Compound & Symmetry & System & Functional & Remark & Result \\
\hline
chalcopyrite AgGaS$_2$ & No. 122 & platinum replacing silver ($\mathrm{Pt_{Ag}}$), doped with 12.5% platinum & DFT (PBEsol) & doubtful: the moment doesn't fit the electron count, so bands are partly filled on this k-mesh & calculated gap between filled and empty levels 0.000 eV \\
Ti$_2$Ge & No. 157 & - & mBEEF & - & density of states within about 0.4 eV of the Fermi level 0.685 states/eV per atom \\
Ag$_2$SiTe$_3$ & No. 44 & - & DFT-LDA & - & formation energy 0.01 eV/atom \\
Li3SrTa4O12 & Im-3 & Au substituting for Li, 1 in 6 & r2SCAN-L & - & density of states within about 0.4 eV of the Fermi level 0.148 states/eV per atom \\
LiMoOsAl & No. 216 & neutral aluminum-on-lithium antisite defect ($\mathrm{Al_{Li}}$), 32-atom supercell & HSE06 hybrid DFT & - & density of states within about 0.4 eV of the Fermi level 0.270 states/eV per atom \\
AgBiSnS$_4$ & No. 74 & gallium replacing tin ($\mathrm{Ga_{Sn}}$), 1 out of 4 & r2SCAN meta-GGA & - & lattice constant a 7.702 Å; lattice constant b 7.863 Å; lattice constant c 11.11 Å; mean distance from the doped site to its 6 nearest neighbours 2.517 Å; change in volume per atom -2.441 % \\
Ca$_4$AuGa$_3$ & No. 25 & neutral gold-on-gallium antisite defect ($\mathrm{Au_{Ga}}$) (site 2 of 3), 32-atom supercell & DFT (PBEsol) & - & density of states within about 0.4 eV of the Fermi level 0.673 states/eV per atom \\
Y2Pt3PdGa2 & P3m1 & neutral Y vacancy (next to 6 Ga, 1 Pd and 7 Pt), 32-atom cell, from the pure elements & r2SCAN+SOC & doubtful: it includes the strain energy of another functional's geometry & formation energy 4.70 eV \\
Ga$_2$PAs & No. 26 & neutral phosphorus vacancy ($\mathrm{V_{P}}$) (site 1 of 2), 32-atom supercell & DFT (PBEsol) & - & calculated gap between filled and empty levels 0.000 eV \\
RbKBrI (110) surface & No. 123 & 6.9 Å slab & DFT-LDA & - & ionization potential 6.02 eV \\
Y$_3$C$_2$ (11$\bar{2}$0) surface & No. 166 & 5.4 Å slab & DFT (PBEsol) & - & work function 2.95 eV \\
K$_4$Ag$_3$AuZr$_2$S$_8$ & No. 5 & - & DFT (PBEsol) & - & formation energy -1.02 eV/atom \\
Y$_4$As$_3$Te & No. 194 & iodine replacing tellurium ($\mathrm{I_{Te}}$), 1 out of 6 & HSE06 hybrid DFT & - & density of states within about 0.4 eV of the Fermi level 0.249 states/eV per atom \\
YScPd$_2$ & - & film, in (110) orientation,, approximately 7 Å thick & HSE06 hybrid DFT & - & density of states within about 0.2 eV of the Fermi level 0.502 states/eV per atom \\
1T-PtSe2 & P-3m1 & Ta substituting for Pt, 1 in 18 & rVV10 & - & substitution energy -0.15 eV \\
Rh2CuAl3 & P2/m & - & HSE06 hybrid DFT & - & volume 13.2 Å³/atom \\
trigonal LiNbO$_3$ & - & iron replacing lithium ($\mathrm{Fe_{Li}}$), 1 out of 8 & HSE06 hybrid DFT & - & calculated gap between filled and empty levels 0.000 eV; net spin moment of the cell 3 μB; largest spin moment on one atom 3.677 μB \\
Zr$_2$MoSi$_2$ & No. 127 & - & r2SCAN meta-GGA & - & density of states within about 0.4 eV of the Fermi level 0.370 states/eV per atom; shear modulus (Hill average) 109.3 GPa; Young's modulus (Hill average) 270.5 GPa; elastic constant C11 298.6 GPa; elastic constant C12 135.3 GPa; elastic constant C13 106.5 GPa \\
BaNbRhAs2 & I-4m2 & (100) surface, 10.2 Å film & DFT (PBEsol) & - & surface energy 1.34 J/m2 \\
BeZnS$_2$ (11$\bar{2}$0) surface & No. 8 & 5.4 Å slab & CHGNet 0.3.0+D3(BJ) (machine-learned potential) & - & surface energy 0.60 J/m2 \\
ZnSn$_4$ & No. 15 & - & DFT (PBEsol) & - & lattice constant a 6.408 Å; lattice constant b 11.76 Å; lattice constant c 6.555 Å \\
TiTaAl & P63/mmc & (10-10) surface, 15.8 Å film & DFT (PBEsol) & - & surface energy 2.56 J/m2 \\
UCrO4 & P21/c & (001) surface, 8.0 Å film & r2SCAN meta-GGA & doubtful & ionization potential 4.08 eV \\
YPd$_3$Ga$_4$ & No. 123 & - & PET-MAD-S 1.6 (machine-learned potential) & - & elastic constant C44 25.06 GPa; Poisson's ratio (Hill average) 0.439 \\